DFT results

Task: estimate the r2SCAN+rVV10 result for the band of the Si-O stretch of OH bonded to Si (mixed with the bend of OH bonded to Si; motion of the slab's own bonds; 5 modes per cell) at the reacting site before the step O-H* + HfCl4 → O-HfCl3* + HCl on hydroxylated α-cristobalite SiO2(101) (single silanols, 4.9 OH/nm²) (1.6 nm² cell) (remark: such values missed their lab check in r2SCAN+rVV10).
Answer: harmonic wavenumber of the band's lowest mode 889 cm-1, harmonic wavenumber of the band's highest mode 953 cm-1, harmonic wavenumber (as seen by a field normal to the surface) 925 cm-1 and harmonic wavenumber (as seen by a field parallel to the surface) 911 cm-1

Q: What does r2SCAN+rVV10 give for a WSe2/MoSe2/WSe2 trilayer with AbA BcB AbA stacking (bottom to top) (sites lettered from the bottom, anions in capitals, strained to a common lattice) (remark: not checked against measurements)?
A: The share of the conduction band minimum on layer 2 from the bottom is 100 % and the share of the conduction band minimum on layer 3 from the bottom is 0.00 %.

Task: estimate the hybrid DFT (HSE06) result for interstitial H in amorphous In-Ga-Zn oxide (In:Ga:Zn = 2:3:1) (mean over sites) (remark: a learned potential made the glass; not checked against measurements; the RPA puts such levels lower in energy).
Answer: transition level below conduction band (+1/-1, counting only the hydride at -1) -0.84 eV

Task: estimate the PBE0-D3(BJ)//ωB97X-D3(BJ) result for gaseous MgH(vinyl) (name: hydrido(vinyl)magnesium) (remark: not checked against measurements).
Answer: vertical ionization energy 8.98 eV, adiabatic ionization energy 8.43 eV, adiabatic electron affinity 0.30 eV and anion vertical detachment energy 0.78 eV